Calculated properties

Crystal; Space group; Case; Functional; Remark; Result
BaCaTi2O6; I-42m; on the lattice of SrCaTi2O6; DFT-PBE; doubtful; hole effective mass (harmonic mean over directions) 1.173 m_e
C3Nb2Ta2; I4/mmm; -; PET-OMat-S (machine-learned potential); -; lowest Γ-point phonon frequency excluding acoustic modes (imaginary reported as negative) 139.7 cm^-1
EuSrAsI; R3m; -; DFT-r2SCAN; -; magnetic moment per atom 1.8 μ_B/atom
PbSi4Ge5; I-4m2; -2% biaxial strain in the (001) plane; DFT-r2SCAN; -; volume per atom 22 A^3/atom